At the PET-MAD-S 1.6 (machine-learned potential) level, tetragonal Li2BaAsP (space group #107) shows an elastic constant C44 of 45.31 GPa, a Poisson's ratio (Hill average) of 0.146, a longitudinal speed of sound in a polycrystal of 4.861 km/s, a transverse speed of sound in a polycrystal of 3.129 km/s and an elastic Debye temperature of 371.2 K.

According to r2SCAN, tetragonal KAgGa2S4 (space group #121) (remark: doubtful) has a hole mass (harmonic mean over directions) of 1.669 m_e.

At the r²SCAN+D3(BJ) level, trigonal ZrTiSe2Te2 (space group #156) shows a lowest optical phonon at the zone centre (negative if imaginary) of 25.08 cm⁻¹.

According to r2SCAN, VSe (space group P63/mmc) (-2% uniaxial strain along [0001]) (remark: not the ground state) has a mean transverse strain of 0.514 %.